Relaxed structures from a DFT study of Pt on Si's site next to interstitial F in Si (Fd-3m)

They can include metastable forms and reference structures, such as a clean host or a free molecule. Learned potentials proposed many of the starting structures, and made any amorphous part.

A periodic cell (FPtSi255, charge +1), relaxed in HSE06:
257
Lattice="-10.8781 10.8781 10.8781 10.8781 -10.8781 10.8781 10.8781 10.8781 -10.8781" pbc="T T T"
Si 10.878 10.875 -10.875
Si 10.874 8.164 -8.164
Si 8.158 10.88 -8.153
Si 9.512 6.81 -6.81
Si 14.919 6.773 -6.772
Si 6.796 9.519 -6.797
Si 12.23 9.522 -6.799
Si 10.875 5.458 -5.458
Si 16.305 5.427 -5.427
Si 8.155 8.159 -5.439
Si 13.579 8.163 -5.431
Si 10.873 10.88 -5.437
Si 4.079 4.08 -4.08
Si 9.513 4.109 -4.109
Si 14.95 4.073 -4.073
Si 6.793 6.799 -4.081
Si 12.226 6.804 -4.077
Si 9.514 9.519 -4.079
Si 6.796 12.238 -4.08
Si 4.08 14.958 -4.079
Si 10.906 2.777 -2.777
Si 5.439 2.718 -2.718
Si 16.334 2.725 -2.725
Si 2.721 5.439 -2.719
Si 8.155 5.439 -2.721
Si 13.603 5.456 -2.725
Si 5.426 8.158 -2.73
Si 10.869 8.161 -2.715
Si 2.718 10.876 -2.72
Si 8.154 10.877 -2.72
Si 5.438 13.598 -2.721
Si 2.719 16.317 -2.721
Si 4.075 1.361 -1.361
Si 9.541 1.439 -1.439
Si 14.982 1.37 -1.37
Si 20.394 1.352 -1.352
Si 1.36 4.08 -1.358
Si 6.799 4.074 -1.358
Si 12.248 4.104 -1.37
Si 4.079 6.797 -1.36
Si 9.512 6.8 -1.359
Si 1.361 9.518 -1.357
Si 6.791 9.516 -1.367
Si 12.23 9.516 -1.352
Si 4.079 12.236 -1.36
Si 9.518 12.235 -1.362
Si 11.074 0.197 -0.197
Si 5.43 -0.001 0.001
Si 16.323 0.002 -0.002
Si 2.72 2.719 0.002
Si 8.177 2.718 -0.006
Si 13.654 2.777 -0.028
Si 0.002 5.437 0.004
Si 5.441 5.435 -0.001
Si 10.88 5.446 -0.002
Si 2.72 8.154 0.001
Si 8.152 8.158 -0.002
Si 5.436 10.874 -0.002
Si 10.875 10.878 0.003
Si 2.705 13.584 -0.005
Si 8.157 13.591 -0.001
Si 5.392 16.27 -0.024
Si 2.713 19.036 0
F 10.136 -0.741 0.741
Si 6.835 1.315 1.341
Si 12.316 1.439 1.337
Si 4.07 -1.359 1.359
Si 14.962 -1.356 1.356
Si 20.392 -1.358 1.358
Si 1.356 1.362 1.36
Si 17.677 1.359 1.366
Si -1.359 4.079 1.364
Si 4.095 4.062 1.359
Si 9.522 4.084 1.356
Si 14.987 4.109 1.364
Si 1.366 6.791 1.362
Si 6.797 6.797 1.359
Si 12.237 6.8 1.366
Si -1.359 9.52 1.364
Si 4.078 9.514 1.359
Si 9.52 9.514 1.358
Si 1.352 12.23 1.362
Si 6.799 12.23 1.357
Si 4.055 14.934 1.367
Si 1.352 17.677 1.357
Pt 8.501 -2.377 2.377
Si 5.377 -2.744 2.744
Si 16.317 -2.717 2.717
Si 2.713 0.001 2.72
Si 13.595 0.007 2.7
Si -0.001 2.72 2.724
Si 5.469 2.694 2.715
Si 10.884 2.718 2.7
Si 16.317 2.721 2.723
Si -2.719 5.439 2.723
Si 2.73 5.427 2.72
Si 8.16 5.439 2.717
Si 13.598 5.439 2.723
Si 0.001 8.153 2.72
Si 5.438 8.155 2.719
Si 10.879 8.158 2.725
Si 2.715 10.87 2.717
Si 8.164 10.874 2.714
Si -0.009 13.594 2.717
Si 5.43 13.579 2.715
Si 2.701 16.309 2.715
Si 10.807 -2.774 2.774
Si 8.103 -0.071 2.774
Si 12.192 -1.341 4.043
Si 9.537 1.315 4.043
Si 14.95 -4.073 4.073
Si -1.362 1.367 4.087
Si 4.077 1.362 4.071
Si 14.951 1.358 4.078
Si -4.079 4.081 4.085
Si 1.359 4.08 4.082
Si 6.805 4.072 4.073
Si 12.236 4.074 4.078
Si -1.36 6.798 4.082
Si 4.081 6.793 4.079
Si 9.519 6.797 4.081
Si -4.081 9.519 4.082
Si 1.359 9.512 4.079
Si 6.81 9.513 4.068
Si -1.366 12.237 4.079
Si 4.076 12.226 4.074
Si 9.521 12.23 4.079
Si 6.772 14.92 4.106
Si 1.348 14.955 4.074
Si 9.482 -4.158 4.158
Si 6.72 -1.395 4.158
Si 16.31 -5.436 5.436
Si 13.572 -2.714 5.409
Si 10.877 -0.001 5.447
Si 16.313 0.001 5.436
Si 2.719 2.721 5.44
Si 8.163 2.694 5.409
Si 13.596 2.718 5.439
Si -5.436 5.442 5.446
Si 0 5.442 5.443
Si 5.442 5.432 5.436
Si 10.878 5.435 5.436
Si -2.718 8.161 5.439
Si 2.72 8.155 5.439
Si 8.159 8.155 5.439
Si -5.437 10.879 5.443
Si 0.002 10.88 5.433
Si 5.458 10.876 5.42
Si 10.88 10.874 5.441
Si -2.723 13.599 5.439
Si 2.724 13.603 5.422
Si 8.163 13.579 5.447
Si 10.902 -5.485 5.486
Si 8.134 -2.744 5.501
Si 5.392 0.024 5.486
Si -2.721 2.73 5.451
Si 9.511 -6.822 6.822
Si 6.772 -4.106 6.836
Si 12.24 -4.071 6.801
Si 4.055 -1.367 6.822
Si 9.518 -1.359 6.808
Si 14.94 -1.359 6.783
Si 1.358 1.36 6.798
Si 6.807 1.362 6.801
Si 12.239 1.361 6.803
Si -1.359 4.095 6.816
Si 4.08 4.079 6.798
Si 9.519 4.062 6.783
Si -4.073 6.805 6.806
Si 1.357 6.8 6.804
Si 6.799 6.793 6.797
Si 12.237 6.797 6.798
Si -6.783 9.519 6.816
Si -1.356 9.522 6.794
Si 4.109 9.514 6.769
Si 9.519 9.514 6.799
Si -4.079 12.236 6.804
Si 1.37 12.248 6.774
Si 6.804 12.226 6.801
Si 8.157 5.427 8.148
Si 2.777 10.906 8.101
Si 10.883 -8.172 8.173
Si 8.163 -5.447 8.177
Si 5.43 -2.715 8.177
Si 10.878 -2.72 8.165
Si 2.705 0.005 8.173
Si 8.157 0.001 8.165
Si -0.002 2.72 8.159
Si 5.438 2.721 8.159
Si 10.876 2.719 8.158
Si 2.718 5.439 8.16
Si -2.715 5.469 8.184
Si -5.409 8.164 8.184
Si 0.006 8.178 8.161
Si 5.439 8.155 8.158
Si 10.877 8.154 8.158
Si -8.158 10.876 8.159
Si -2.701 10.885 8.161
Si 8.161 10.87 8.163
Si 1.438 9.542 9.439
Si 6.804 -6.801 9.53
Si 4.076 -4.074 9.53
Si 9.521 -4.079 9.526
Si 6.799 -1.357 9.526
Si 4.079 1.36 9.52
Si 9.518 1.362 9.521
Si -4.071 4.077 9.516
Si 1.361 4.075 9.517
Si 6.796 4.08 9.518
Si 12.236 4.08 9.518
Si -6.801 6.807 9.516
Si 4.073 6.8 9.52
Si 9.516 6.791 9.511
Si 6.799 9.512 9.519
Si 12.235 9.518 9.517
Si -1.341 6.835 9.564
Si -4.043 9.537 9.563
Si 8.161 -8.163 10.886
Si 5.457 -5.42 10.88
Si 2.715 -2.717 10.886
Si 8.164 -2.714 10.882
Si 5.436 0.002 10.882
Si 10.875 -0.003 10.878
Si 2.718 2.72 10.88
Si 8.154 2.72 10.879
Si -0.001 5.431 10.879
Si 5.435 5.442 10.877
Si 10.873 5.437 10.876
Si -2.774 8.104 10.95
Si 2.717 8.178 10.872
Si 8.158 8.153 10.876
Si 6.809 -4.068 12.243
Si 4.079 -1.359 12.242
Si 1.361 1.357 12.238
Si 6.791 1.367 12.24
Si -1.36 4.07 12.237
Si 4.062 4.095 12.237
Si 9.514 4.079 12.237
Si 1.314 6.835 12.219
Si 6.796 6.798 12.237
Si -4.158 6.72 12.273
Si 5.438 -2.719 13.601
Si 2.72 -0.001 13.602
Si 8.152 0.002 13.598
Si 0 2.713 13.599
Si 5.426 2.73 13.598
Si -2.744 5.377 13.622
Si 8.155 5.439 13.597
Si 2.694 5.469 13.593
Si 1.362 4.077 14.949
Si 4.081 -4.079 14.963
Si 1.366 -1.362 14.965
Si 4.079 1.36 14.96
Si 6.793 4.081 14.957
Si 2.73 -2.72 16.33
Si 2.721 2.72 16.318
Si 1.36 1.358 17.676

A periodic cell (FPtSi255, net moment 1 μB), relaxed in HSE06:
257
Lattice="-10.8781 10.8781 10.8781 10.8781 -10.8781 10.8781 10.8781 10.8781 -10.8781" pbc="T T T"
Si 6.801 9.519 -6.803
Si 12.221 9.516 -6.816
Si 9.513 12.239 -6.804
Si 13.572 8.153 -5.461
Si 5.437 5.441 -5.438
Si 8.159 8.155 -5.446
Si 5.446 10.878 -5.442
Si 10.869 10.876 -5.447
Si 4.077 4.082 -4.078
Si 6.804 6.796 -4.082
Si 12.23 6.795 -4.083
Si 4.092 9.517 -4.081
Si 9.515 9.516 -4.084
Si 6.801 12.243 -4.084
Si 4.078 14.953 -4.074
Si 16.319 2.726 -2.717
Si 2.721 5.448 -2.72
Si 8.163 5.432 -2.726
Si 13.587 5.431 -2.723
Si 5.449 8.155 -2.721
Si 10.873 8.155 -2.723
Si 2.736 10.855 -2.701
Si 8.16 10.879 -2.724
Si 5.443 13.596 -2.717
Si 2.707 16.293 -2.707
Si 14.957 1.365 -1.36
Si 1.358 4.094 -1.359
Si 6.812 4.066 -1.365
Si 12.232 4.072 -1.363
Si 4.109 6.779 -1.361
Si 9.518 6.793 -1.362
Si 14.938 6.791 -1.361
Si 6.805 9.518 -1.362
Si 12.227 9.514 -1.359
Si 4.087 12.236 -1.357
Si 9.515 12.23 -1.351
Si 4.075 17.665 -1.363
Si 1.399 9.518 -1.295
Si 1.354 14.921 -1.338
Si 10.877 0.008 0.002
Si 16.314 0.003 0.002
Si 2.719 2.723 -0.005
Si 8.165 2.711 0
Si 13.599 2.725 0.001
Si 5.463 5.422 -0.002
Si 10.876 5.433 -0.001
Si -0.007 5.453 0.007
Si 2.775 8.145 0
Si 8.163 8.156 -0.002
Si 13.584 8.153 0.001
Si 5.451 10.879 0
Si 10.873 10.87 0.008
Si 2.735 13.579 0.023
Si 2.72 19.03 -0.004
Si 1.354 1.361 1.347
Si 1.467 6.719 1.347
Si 9.519 -1.355 1.361
Si 14.955 -1.355 1.365
Si 6.809 1.345 1.357
Si 12.242 1.363 1.363
Si 17.671 1.364 1.363
Si 4.117 4.046 1.353
Si -1.358 4.08 1.357
Si 9.522 4.072 1.362
Si 14.959 4.088 1.362
Si 6.812 6.792 1.359
Si 12.231 6.791 1.365
Si 4.112 9.509 1.369
Si 9.518 9.509 1.369
Si 1.396 12.173 1.358
Si 6.805 12.24 1.361
Si 4.092 14.959 1.361
Si 1.359 17.668 1.355
F -0.652 8.948 1.932
Si 5.439 -2.72 2.719
Si 10.871 -2.708 2.728
Si 16.317 -2.718 2.721
Si 2.704 -0.005 2.701
Si 8.162 -0.005 2.725
Si 13.598 0.004 2.727
Si 19.036 0 2.713
Si -0.001 2.717 2.715
Si 5.458 2.698 2.721
Si 10.88 2.717 2.726
Si 16.313 2.725 2.724
Si 2.781 5.381 2.742
Si 8.166 5.435 2.72
Si 13.593 5.435 2.727
Si 10.875 8.147 2.732
Si 5.463 8.152 2.726
Si 2.773 10.879 2.732
Si 8.163 10.881 2.722
Si 0.035 13.575 2.681
Si 5.449 13.6 2.723
Si 2.722 16.312 2.716
Si -0.007 19.029 2.709
Si 0.287 7.93 2.949
Si -1.346 12.249 4.042
Si 9.515 -4.072 4.087
Si 14.954 -4.075 4.081
Si 6.798 -1.362 4.081
Si 12.237 -1.355 4.089
Si 4.058 1.354 4.055
Si 9.521 1.356 4.086
Si 14.953 1.364 4.091
Si 1.366 4.06 4.082
Si 6.806 4.077 4.077
Si 12.238 4.07 4.094
Si -1.348 6.747 4.132
Si 4.107 6.79 4.088
Si 9.52 6.783 4.095
Si 6.812 9.52 4.087
Si 12.231 9.514 4.087
Si 4.108 12.239 4.099
Si 1.356 14.954 4.069
Si -1.363 17.67 4.073
Si 4.076 17.676 4.075
Si 1.467 9.531 4.16
Si 10.878 -5.432 5.444
Si 13.6 -2.715 5.444
Si 5.401 -0.006 5.405
Si -2.721 2.726 5.431
Si 2.717 2.706 5.44
Si 8.156 2.718 5.437
Si 5.453 5.431 5.448
Si 16.312 5.441 5.438
Si -2.712 8.177 5.423
Si 8.166 8.159 5.444
Si 13.593 8.152 5.444
Si -0.007 10.872 5.425
Si -2.715 13.589 5.424
Si 2.721 13.598 5.43
Si -0.001 16.312 5.432
Si 8.161 -2.712 5.452
Si 10.875 0 5.453
Si 13.585 2.707 5.464
Si 0.023 5.401 5.478
Si 10.873 5.417 5.462
Si 2.782 8.137 5.498
Si 5.462 10.881 5.456
Si 6.735 1.376 6.743
Si 9.519 -6.788 6.805
Si 6.793 -4.077 6.798
Si 12.234 -4.068 6.803
Si 4.036 -1.358 6.766
Si 9.515 -1.349 6.821
Si 12.232 1.338 6.836
Si 1.346 1.355 6.795
Si 9.514 4.047 6.831
Si -1.364 4.062 6.817
Si 4.064 4.085 6.794
Si -4.078 6.808 6.783
Si 1.366 6.797 6.818
Si 6.806 6.802 6.802
Si 12.238 6.785 6.808
Si -1.358 9.521 6.798
Si 4.117 9.526 6.832
Si 9.522 9.517 6.806
Si -4.077 12.236 6.789
Si 1.358 12.237 6.785
Si 6.812 12.244 6.812
Si -1.359 14.952 6.788
Si 4.077 14.957 6.797
Si 5.37 -2.735 8.111
Si 8.059 0.012 8.088
Si 5.415 2.729 8.149
Si 10.875 -8.15 8.166
Si 8.163 -5.424 8.168
Si 10.913 -2.681 8.182
Si 2.699 -0.003 8.152
Si -0.004 2.708 8.17
Si 10.85 2.658 8.221
Si -2.721 5.448 8.152
Si 2.717 5.438 8.172
Si 8.156 5.442 8.161
Si -5.443 8.154 8.153
Si -0.001 8.163 8.161
Si 5.458 8.157 8.181
Si 10.88 8.153 8.162
Si -2.724 10.877 8.156
Si 2.719 10.883 8.156
Si 8.165 10.879 8.167
Si -5.437 13.596 8.152
Si -0.003 13.591 8.151
Si 6.69 -1.341 9.433
Si 9.518 -9.514 9.523
Si 6.801 -6.788 9.521
Si 9.532 -4.042 9.508
Si 4.046 1.374 9.505
Si 9.301 1.363 9.517
Si -4.077 4.085 9.514
Si 1.346 4.083 9.523
Si 6.735 4.136 9.502
Si -1.365 6.805 9.518
Si 4.058 6.824 9.525
Si 9.521 6.793 9.522
Si -9.514 9.515 9.515
Si -4.085 9.516 9.514
Si 1.354 9.532 9.518
Si 6.809 9.521 9.533
Si -6.799 12.238 9.513
Si -1.36 12.234 9.514
Pt 10.892 0.175 10.701
Si 8.07 -2.675 10.761
Si 8.154 -8.155 10.879
Si 5.444 -5.425 10.879
Si 5.393 0.016 10.863
Si -2.718 2.725 10.878
Si 2.699 2.727 10.882
Si 8.059 2.792 10.867
Si -5.432 5.442 10.878
Si -0.009 5.448 10.881
Si 10.875 5.425 10.879
Si 5.401 5.474 10.885
Si -2.72 8.166 10.879
Si 2.704 8.178 10.883
Si 8.163 8.154 10.883
Si -5.442 10.877 10.875
Si 10.877 10.876 10.871
Si 9.186 -0.858 11.736
Si 6.805 -4.038 12.226
Si 4.058 -1.354 12.233
Si 1.349 1.36 12.242
Si 6.689 1.446 12.219
Si -1.363 4.084 12.241
Si 4.036 4.113 12.237
Si 9.514 4.058 12.228
Si -4.077 6.803 12.237
Si 1.343 6.816 12.24
Si 6.798 6.798 12.241
Si -6.801 9.514 12.233
Si 9.519 9.517 12.234
Si 8.166 -5.422 13.579
Si 5.425 -2.71 13.588
Si 2.705 0 13.603
Si 8.07 0.118 13.554
Si -0.005 2.723 13.601
Si 5.37 2.768 13.613
Si -2.719 5.446 13.602
Si 8.161 5.427 13.591
Si 2.694 5.462 13.604
Si 6.8 -6.782 14.949
Si 6.805 -1.348 14.917
Si 4.076 -4.077 14.956
Si -1.36 1.363 14.964
Si 4.06 1.361 14.965
Si -4.075 4.082 14.96
Si 1.352 4.084 14.961
Si 6.793 4.081 14.955
Si -0.002 0.002 16.324
Si 5.444 -0.001 16.304
Si -2.716 2.727 16.325
Si 2.709 2.723 16.326
Si -5.441 5.439 16.315
Si 4.081 -1.361 17.669
Si 1.353 1.364 17.685
Si 2.721 0 19.032

A periodic cell (FPtSi255, charge -1), relaxed in HSE06:
257
Lattice="-10.8781 10.8781 10.8781 10.8781 -10.8781 10.8781 10.8781 10.8781 -10.8781" pbc="T T T"
Si 8.148 10.875 -8.15
Si 12.176 9.529 -6.859
Si 9.506 6.818 -6.795
Si 9.516 12.232 -6.791
Si 6.8 14.93 -6.786
Si 13.485 8.119 -5.55
Si 10.856 5.444 -5.436
Si 5.433 5.475 -5.406
Si 8.148 8.171 -5.425
Si 5.41 10.874 -5.409
Si 8.153 13.578 -5.423
Si 4.079 4.085 -4.072
Si 9.503 4.087 -4.071
Si 12.211 6.792 -4.083
Si 9.515 9.524 -4.068
Si 6.79 12.227 -4.062
Si 4.085 14.963 -4.078
Si 6.787 6.827 -4.049
Si 2.716 5.435 -2.707
Si 8.151 5.449 -2.708
Si 13.572 5.418 -2.73
Si 5.416 8.172 -2.692
Si 10.875 8.162 -2.711
Si 8.153 10.874 -2.702
Si 5.429 13.593 -2.712
Si 2.751 16.353 -2.724
Si 17.668 4.047 -1.367
Si 1.371 4.052 -1.357
Si 6.79 4.083 -1.357
Si 12.218 4.064 -1.361
Si 9.517 6.8 -1.351
Si 14.928 6.753 -1.351
Si 4.062 12.235 -1.351
Si 1.401 15.016 -1.358
Si 4.05 6.812 -1.338
Si 6.789 9.52 -1.34
Si 1.249 9.546 -1.243
Si 2.733 2.7 -0.004
Si 8.157 2.725 0.001
Si 13.563 2.686 -0.003
Si 19.035 2.702 0
Si 0.02 5.402 0.004
Si 5.423 5.44 0.005
Si 10.883 5.443 0.006
Si 16.268 5.361 -0.002
Si 2.673 8.16 0.028
Si 8.152 8.15 0.009
Si 5.423 10.877 0.01
Si 2.723 13.617 -0.002
Si 0.004 16.343 -0.004
Si -0.117 10.997 0.134
Si 9.521 9.515 1.349
Si 4.086 14.966 1.346
Si 1.362 17.696 1.35
Si 4.089 -1.354 1.358
Si 9.506 -1.363 1.365
Si 14.945 -1.359 1.363
Si 12.212 1.34 1.366
Si 1.366 1.354 1.36
Si 6.8 1.364 1.365
Si 17.669 1.351 1.361
Si 14.916 4.027 1.36
Si -1.361 4.06 1.36
Si 4.07 4.076 1.366
Si 9.519 4.081 1.366
Si 1.308 6.81 1.391
Si 6.79 6.789 1.37
Si 12.256 6.806 1.358
Si 4.057 9.519 1.368
Si 6.794 12.237 1.352
Si 1.37 12.281 1.385
Si -1.352 14.995 1.369
Si -0.139 8.252 2.583
Si -2.589 10.996 2.603
Si 5.446 -2.716 2.719
Si 10.867 -2.712 2.731
Si 16.305 -2.713 2.727
Si 2.728 0.001 2.722
Si 8.156 0.003 2.729
Si 13.585 -0.004 2.729
Si 0.001 2.707 2.722
Si 5.436 2.719 2.726
Si 10.872 2.717 2.731
Si 16.309 2.705 2.724
Si -2.718 5.402 2.741
Si 2.698 5.439 2.713
Si 8.154 5.429 2.732
Si 13.607 5.437 2.719
Si 5.423 8.153 2.719
Si 10.887 8.166 2.71
Si 2.696 10.876 2.732
Si 8.155 10.868 2.703
Si 0.016 13.646 2.737
Si 5.43 13.592 2.708
Si -2.726 16.343 2.726
Si 2.721 16.322 2.699
Si -0.041 19.043 2.68
Si -1.33 6.81 4.029
Si -3.965 9.546 3.97
Si 1.299 9.477 4.02
Si 9.515 -4.072 4.1
Si 14.946 -4.071 4.089
Si 6.799 -1.36 4.089
Si 12.227 -1.357 4.098
Si 17.657 -1.355 4.097
Si 4.094 1.352 4.098
Si 9.515 1.356 4.098
Si 14.95 1.354 4.087
Si 1.362 4.068 4.083
Si 6.801 4.059 4.102
Si 12.239 4.083 4.082
Si 4.065 6.788 4.078
Si 9.52 6.811 4.066
Si 6.79 9.516 4.068
Si 4.069 12.234 4.074
Si 9.523 12.218 4.055
Si -1.336 12.28 4.089
Si 6.795 14.942 4.061
Si -4.08 15.016 4.122
Si 1.368 14.99 4.089
Si 4.074 17.67 4.054
Si 0.001 0.001 5.449
Si 2.724 2.713 5.445
Si 13.598 2.721 5.445
Si -5.428 5.435 5.437
Si -0.008 5.439 5.42
Si 5.433 5.434 5.439
Si 10.875 5.455 5.425
Si -2.693 8.16 5.394
Si 2.687 8.161 5.408
Si 8.155 8.164 5.428
Si 0.011 10.876 5.417
Si 5.428 10.873 5.43
Si -2.722 13.616 5.443
Si 2.713 13.599 5.435
Si 8.154 13.564 5.407
Si 5.427 16.296 5.415
Si 10.876 -5.441 5.451
Si 8.159 -2.704 5.465
Si 13.582 -2.721 5.456
Si 5.438 -0.025 5.468
Si 10.869 -0.001 5.467
Si 8.146 2.684 5.479
Si 3.927 -1.407 6.648
Si 6.806 -4.125 6.771
Si 12.227 -4.077 6.826
Si 14.911 -1.354 6.842
Si 1.376 1.352 6.815
Si 12.233 1.375 6.814
Si -1.356 4.076 6.791
Si 4.086 4.068 6.807
Si 9.512 4.105 6.783
Si -4.06 6.812 6.772
Si 1.356 6.788 6.786
Si 6.79 6.808 6.787
Si 12.246 6.807 6.79
Si -1.353 9.519 6.778
Si 4.053 9.512 6.774
Si 9.52 9.519 6.788
Si -4.072 12.235 6.783
Si 1.352 12.234 6.79
Si 6.793 12.224 6.787
Si 4.074 14.947 6.795
Si 9.518 -1.352 6.853
Si 6.818 1.302 6.884
Si 5.208 -2.868 7.929
Si 8.155 -5.516 8.112
Si 10.936 2.826 8.135
Si -2.717 5.44 8.144
Si 8.153 5.459 8.148
Si -5.413 8.172 8.138
Si -0.002 8.153 8.145
Si 5.417 8.165 8.139
Si 10.883 8.165 8.149
Si -8.13 10.874 8.131
Si -2.711 10.877 8.144
Si 2.709 10.873 8.149
Si 10.867 -2.725 8.201
Si 2.746 -0.025 8.159
Si 13.529 -0.004 8.22
Si 0.004 2.719 8.158
Si 5.454 2.717 8.175
Si 2.718 5.434 8.154
Si 8.156 10.873 8.151
Si -5.434 13.593 8.15
Si -0.013 13.592 8.151
Si 5.43 13.577 8.151
Si 8.295 0.068 8.281
F 5.898 -1.559 8.617
Si 9.541 -4.209 9.455
Si 1.368 -1.36 9.52
Si 4.162 1.302 9.539
Si -1.357 1.364 9.521
Si 9.622 1.517 9.524
Si -4.078 4.083 9.511
Si 1.381 4.059 9.522
Si 6.797 4.112 9.518
Si -6.77 6.827 9.508
Si -1.351 6.789 9.511
Si 4.066 6.808 9.512
Si 9.517 6.813 9.508
Si -4.061 9.52 9.511
Si 1.347 9.516 9.511
Si 6.778 9.52 9.499
Si -6.784 12.227 9.511
Si -1.369 12.237 9.515
Si 4.065 12.224 9.514
Si 9.518 12.229 9.513
Si 7.543 -0.958 10.265
Si 8.071 -3.075 10.794
Si 2.744 -2.704 10.88
Si 0.007 0.003 10.878
Si -2.72 2.725 10.878
Si 2.758 2.684 10.867
Si 8.16 2.78 10.881
Si -5.429 5.45 10.872
Si 0.011 5.429 10.876
Si 5.426 5.459 10.875
Si -8.146 8.171 10.87
Si -2.712 8.15 10.873
Si 2.707 8.164 10.876
Si 8.135 8.163 10.857
Si -10.871 10.875 10.869
Si -5.423 10.874 10.874
Si -0.018 10.868 10.876
Si 5.429 10.873 10.877
Si 5.559 0.068 11.016
Pt 9.291 -1.382 12.012
Si 4.131 -1.352 12.24
Si 1.377 1.356 12.236
Si -1.355 4.081 12.241
Si 4.062 4.104 12.233
Si -4.072 6.8 12.238
Si 1.345 6.811 12.242
Si 6.787 6.813 12.238
Si 9.488 9.524 12.209
Si 6.732 -4.21 12.263
Si 6.802 1.518 12.342
Si 5.48 -2.725 13.588
Si 2.746 -0.001 13.59
Si 0.009 2.717 13.594
Si -2.715 5.443 13.605
Si 2.704 5.454 13.597
Si 5.414 2.826 13.658
Si 4.104 -4.077 14.949
Si 1.376 -1.357 14.948
Si 4.093 1.375 14.954
Si 1.361 4.083 14.961
Si 5.499 -0.004 16.25
Si 2.735 -2.721 16.304
Si 0.008 -0.004 16.306
Si 2.724 2.721 16.32
Si 4.12 -1.354 17.633
Si -1.361 4.027 17.638
Si 1.366 1.354 17.671
Si 0.003 2.705 19.031
Si 1.376 -1.355 20.378
